First-principles data

At the r2SCAN on HSE06 geometries level, the Ge–vacancy complex (GeAl–VN) in wurtzite AlN (charge -1, spin 1/2, about Cs symmetry, nucleus: N with 4 Al at 1.86 to 1.92 Å, 3.57 Å from the atom with the most spin, mean of 2 alike) (remark: this charge is never the stable one) shows a ¹⁴N NQCC of 0.25 MHz and a spin-up minus spin-down electron count in the atom's Voronoi cell of 0.062 electrons. According to r2SCAN on HSE06 geometries, Co on the Si site (CoSi) in sinoite (Si2N2O) (charge 0, spin 5/2, about C1 symmetry, nucleus: N with 2 Si at 1.70 to 1.71 Å and 1 Co at 1.83 Å, 1.83 Å from the atom with the most spin) has a ¹⁴N NQCC of -0.58 MHz and a spin-up minus spin-down electron count in the atom's Voronoi cell of 0.388 electrons. At the r2SCAN on HSE06 geometries level, vanadium (V, which isn't a vacancy) on B's site in BN [F-43m] (charge 0, spin 1, about Td symmetry, nucleus: N with 3 B at 1.52 Å and 1 V at 1.83 Å, 1.83 Å from the atom with the most spin, mean of 4 alike) shows a ¹⁴N NQCC of -2.14 MHz and a spin-up minus spin-down electron count in the atom's Voronoi cell of 0.019 electrons.